Computed values

When an isolated [001] wire in vacuum, 0.42 nm in diameter, of ZrSi2 (zirconium disilicide) [No. 63] (3 atoms per repeat, as ZrSi2, in a competing spin state with moments of up to 0.43 μB that sum to 0.45 μB) is calculated with PBEsol on rescaled r2SCAN geometries, the ΔE per 3-atom cell with respect to the magnetic configuration with moments of up to 0.7 μB totalling 0.71 μB is 0.009 eV.

We ran DD-RSH-CAM on substitutional palladium on the magnesium site (PdMg) in ordered Mg0.5Zn0.5O [No. 26] (an ordered alloy) (remark: less sure for a partly filled d or f shell; a charge may not be stable; the host's gap may be too wide) and found that its transition level ε(+3/+2) measured from the VBM is 1.01 eV, its transition level ε(+3/+2) measured down from the CBM is 4.73 eV, its transition level ε(+2/+1) measured from the VBM is 1.07 eV and its transition level ε(+2/+1) measured down from the CBM is 4.66 eV.